According to r2SCAN meta-GGA, MoSe4Tl2 [P31m] has an atomic volume of 30.1 Å³/atom.